According to DD-RSH-CAM, a Ni interstitial defect in trigonal Te (remark: this charge state isn't settled) has a distance between Ni and its nearest neighbor Te in the +2 charge state of 2.69 Å.
At the DD-RSH-CAM level, interstitial Ni in alpha-GeTe (space group R3m) shows a distance between Ni and its nearest neighbor Te in the +2 charge state of 2.68 Å and a distance between Ni and its nearest neighbor Te in the +1 charge state of 2.62 Å.